Simulation summary

Cd3WN4 (space group I-42m) was studied in MACE-MPA-0 (machine-learned potential), where its B0 equals 112 GPa.
Within MACE-MPA-0 (machine-learned potential), cubic HfZr3Co4Pd4In4 (space group #215) is found to have a B0 of 131 GPa.
NiAs-type niobium monosulfide was studied in DFT (PBEsol), where its B0 equals 200 GPa.
Within PET-OMat-S (machine-learned potential), Sr2LuInTe4 (space group P2/m) (on the lattice of Sr2LaInTe4) is found to have a B0 of 26 GPa.
CoWSb2 (space group P63/mmc) was studied in PET-OMat-S (machine-learned potential), where its B0 equals 134 GPa.
Within DFT (r2SCAN), rhombohedral Mg4PdCu2 (space group #166) is found to have a B0 of 66 GPa.
Within PET-OMat-S (machine-learned potential), monoclinic Cd5SSeTe3 (space group #8) is found to have a B0 of 39 GPa.
Within DFT (PBEsol), hexagonal NaMg5 (space group #191) (at the lattice parameters of SrMg5) is found to have a B0 of 24 GPa.
Within DFT (PBEsol), hexagonal AuPb (space group #194) (at the lattice parameters of AuSn) is found to have a B0 of 120 GPa.
orthorhombic Sc2TaMn (space group #44) was studied in PET-OMat-S (machine-learned potential), where its B0 equals 97 GPa.
Within DFT (r2SCAN), cubic plutonium monosulfide (space group #221) is found to have a B0 of 90 GPa. When PuS (Fm-3m) is measured, the bulk modulus is 119 GPa.
monoclinic Hf3Zr2Co2 (space group #12) was studied in SevenNet-0 (machine-learned potential), where its B0 equals 112 GPa.
Within MACE-MPA-0 (machine-learned potential), orthorhombic Ti5Ir6Cu (space group #71) is found to have a B0 of 231 GPa.
Within DFT (PBEsol), orthorhombic titanium oxyfluoride (space group #65) (at the lattice parameters of NbOF2) is found to have a B0 of 75 GPa.
Within DFT (r2SCAN), tetragonal Cd2GeTe4 (space group #121) is found to have a B0 of 25 GPa.
Within SevenNet-0 (machine-learned potential), monoclinic NaTiHfTe4 (space group #8) is found to have a B0 of 18 GPa.
Within DFT (r2SCAN), Li2Ta2SeTe3 (space group P3m1) (at 4 GPa) is found to have a B0 of 78 GPa.
trigonal TaPt3S3Se5 (space group #156) was studied in r2SCAN+D3(BJ), where its B0 equals 45 GPa.
Pt4Cd3Al (space group I4/mmm) was studied in optPBE-vdW (remark: doubtful), where its B0 equals 146 GPa.
orthorhombic Pd2CoNi4 (space group #44) was studied in EAM (force field), where its B0 equals 157 GPa.
Within DFT (PBEsol), rhombohedral CaFeSb2O6 (space group #146) (remark: doubtful) is found to have a B0 of 77 GPa.
Within DFT (r2SCAN), trigonal NiAl5 (space group #164) is found to have a B0 of 107 GPa.
Within DFT (r2SCAN), orthorhombic YCo (space group #63) is found to have a B0 of 77 GPa.
Within CHGNet 0.3.0 (machine-learned potential), rhombohedral CuMn2IO6 (space group #146) is found to have a B0 of 64 GPa.
Within rVV10, AlBi2Se4 (space group R-3m) (on the lattice of InBi2Se4) is found to have a B0 of 25 GPa.
rhombohedral SrAg3 (space group #166) was studied in PET-OMat-S (machine-learned potential), where its B0 equals 36 GPa.
rhombohedral Mg4CdSe2Te3 (space group #160) was studied in PET-OMat-S (machine-learned potential), where its B0 equals 37 GPa.
Within PET-OMat-S (machine-learned potential), TiIr4Al3 (space group P4/mmm) is found to have a B0 of 225 GPa.
trigonal Mg3Zn3S2Se4 (space group #156) was studied in DFT (PBEsol), where its B0 equals 59 GPa.
Within SevenNet-l3i5 (machine-learned potential), rhombohedral Zr4C2NO (space group #166) is found to have a B0 of 213 GPa.
Ba2AsBr (space group R-3m) was studied in PBEsol+D3(BJ), where its B0 equals 37 GPa.
monoclinic Ti3Ga7 (space group #12) was studied in MACE-MPA-0 (machine-learned potential), where its B0 equals 108 GPa.